{"formula": "bare Cu(111)", "case": "reaction Ru(dmpd)2 → Ru(dmpd)* + dmpd* (Ru(dmpd)2 = bis(2,4-dimethylpentadienyl)ruthenium) at a full inhibitor layer of aniline (bound by aniline → C6H6N* + ½ H2; 5.4 per nm²), less one molecule per cell,, 1.48 nm² cell, gas at 10 Pa", "xc": "transition-state theory on rev-vdW-DF2//r2SCAN+rVV10", "remark": "not checked against measurements; a surface atom is drawn up, over an unknown barrier; from a constrained structure, not a true saddle; the final products' energy is unknown; the inhibitors move aside, over an unknown barrier; with estimated vibrations", "base-10 logarithm of the per-site net rate in s⁻¹ at 150 °C, assuming no competing reactions": -35.1, "base-10 logarithm of the per-site net rate in s⁻¹ at 250 °C, assuming no competing reactions": -28.5, "base-10 logarithm of the per-site net rate in s⁻¹ at 350 °C, assuming no competing reactions": -24.1}
{"formula": "aminated m-HfO2(001) with 3.8 bridging NH2/nm² and 3.8 bridging OH/nm²", "case": "reaction MoOCl4 → MoOCl3* + Cl*, A = 1.06 nm² per cell", "xc": "ωB97M-V//r2SCAN+rVV10", "remark": "not checked against measurements; the slab has a lower form", "final-state energy with products adsorbed, relative to reactants at infinite separation [eV]": -1.92}
{"formula": "bare (100) face of TiN", "case": "RuO4 adsorbed on a full inhibitor layer of diethyl sulfide (bound by Et2S → C2H5S* + C2H5*; 2.2 per nm²), A = 1.78 nm² per cell", "xc": "r2SCAN+rVV10", "remark": "its electronic state is in doubt", "shortest O–Ti distance between the molecule and the surface (O in the molecule, Ti in the surface) [Å]": 1.75, "height of the precursor's Ru relative to the undisturbed layer's topmost non-H atom [Å]": -1.6, "q_Bader of the adsorbed molecule [e]": -1.93}
{"formula": "clean W(110) surface", "case": "HfCl4 adsorbed on a full inhibitor layer of imidazole (bound by imidazole → C3H3N2* + ½ H2; 6.1 per nm²), A = 1.48 nm² per cell", "xc": "optB88-vdW//r2SCAN+rVV10", "remark": "not checked against measurements", "energy change on adsorption of the intact molecule (negative if bound) [eV]": -1.13}
{"formula": "a-SiO2 (4.1 OH/nm²)", "case": "reaction O-[C3H9Si]* + Ta(NtBu)(NMe2)3 → O-Ta(NtBu)(NMe2)2* + [C3H9Si]NMe2 (Ta(NtBu)(NMe2)3 = (tert-butylimido)tris(dimethylamido)tantalum) at a full inhibitor layer of (dimethylamino)trimethylsilane (bound by SiMe3(NMe2) + H* → SiC3H9* + C2H7N; 2.8 per nm²), lateral cell area 1.45 nm², under 10 Pa of gas", "xc": "transition-state theory on HSE06-D3(BJ)//r2SCAN+rVV10", "remark": "not checked against measurements; from a constrained structure, not a true saddle; one patch of a glass that a learned potential made; the slab has a lower form; with estimated vibrations", "base-10 logarithm of the per-site net rate in s⁻¹ at 150 °C, assuming no competing reactions": -29.8, "base-10 logarithm of the per-site net rate in s⁻¹ at 250 °C, assuming no competing reactions": -24.9, "base-10 logarithm of the per-site net rate in s⁻¹ at 350 °C, assuming no competing reactions": -21.6}
{"formula": "a-Ta2O5 at 4.7 OH nm⁻² with surface-bound O-MoO2(acac)* from the MoO2(acac)2 + O-H* ligand-exchange step with Hacac elimination", "case": "reaction MoO2(acac)* + H2 → MoHO(OH)(acac)*, lateral cell area 1.27 nm², under 10 Pa of gas", "xc": "transition-state theory on ωB97M-V//r2SCAN+rVV10", "remark": "not checked against measurements; one patch of a glass that a learned potential made; the precursor's own reaction is doubtful; the reference surface relaxed to a lower form; the slab has a lower form; with estimated vibrations", "log10 of the rate constant from the adsorbed state in s⁻¹ at 250 °C": -5.9}
{"formula": "a-Al2O3 (7.2 OH/nm²)", "case": "reaction O-H* + MoO2(acac)2 → O-MoO2(acac)* + Hacac (MoO2(acac)2 = bis(acetylacetonato)dioxomolybdenum) at a full inhibitor layer of acetic acid (bound by AcOH + OH* → C2H3O2* + H2O; 5.4 per nm²), less one molecule per cell,, A = 1.11 nm² per cell", "xc": "rev-vdW-DF2//r2SCAN+rVV10", "remark": "not checked against measurements; one patch of a glass that a learned potential made; the inhibitors move aside, over an unknown barrier; the reference layer relaxed to a lower form; the slab has a lower form", "ΔETS (vs. separated reactants) [eV]": 1.60, "activation barrier from the adsorbed state [eV]": 2.48, "final-state energy with products adsorbed, relative to reactants at infinite separation [eV]": 1.50, "ΔEr for non-interacting reactants going to non-interacting products [eV]": 0.11}
{"formula": "clean Ru(0001) surface", "case": "reaction [C6H12BO2]* + Ru(EtCp)2 → EtCp* + [C6H12BO2]Ru(EtCp)* (Ru(EtCp)2 = bis(ethylcyclopentadienyl)ruthenium) at a full inhibitor layer of pinacolborane (bound by HBpin → BC6H12O2* + ½ H2; 2.5 per nm²), A = 1.57 nm² per cell", "xc": "optB88-vdW//r2SCAN+rVV10", "remark": "not checked against measurements; from a constrained structure, not a true saddle", "ΔETS (vs. separated reactants) [eV]": 5.82, "activation barrier from the adsorbed state [eV]": 6.63}